Computed values

When CaPaV2O8 (#119) is calculated with DFT-r2SCAN, the calcium 3d density of states at the Fermi energy per eV per calcium atom is 0.017, the protactinium 6d density of states at the Fermi energy per eV per protactinium atom is 0.13, the protactinium 5f density of states at the Fermi energy per eV per protactinium atom is 1.01, the vanadium 3d density of states at the Fermi energy per eV per vanadium atom is 1.00 and the oxygen 2p density of states at the Fermi energy per eV per oxygen atom is 0.061.
When La2Mg2Ni15 (#166) is calculated with DFT-r2SCAN, the lanthanum 5d density of states at the Fermi energy per eV per lanthanum atom is 0.33, the lanthanum 4f density of states at the Fermi energy per eV per lanthanum atom is 0.051 and the nickel 3d density of states at the Fermi energy per eV per nickel atom is 0.85.
When Li2GeSeS2 (#36) is calculated with DFT-r2SCAN, the unsigned quadrupole coupling constant (QCC) of Ge is 42.7 MHz, the highest pure quadrupole resonance frequency of germanium is 6.75 MHz, the main component V_zz of the EFG tensor at Se is -37.3 ×10²¹ V/m², the asymmetry parameter of the electric field gradient at Se is 0.62, the main component V_zz of the EFG tensor at S is 17.0 ×10²¹ V/m² and the asymmetry parameter of the electric field gradient at S is 0.03.
When Pd5PtCu6 (Cmmm) is calculated with DFT-r2SCAN, the palladium 4d density of states at the Fermi energy per eV per palladium atom is 0.61, the platinum 5d density of states at the Fermi energy per eV per platinum atom is 1.03 and the copper 3d density of states at the Fermi energy per eV per copper atom is 0.52.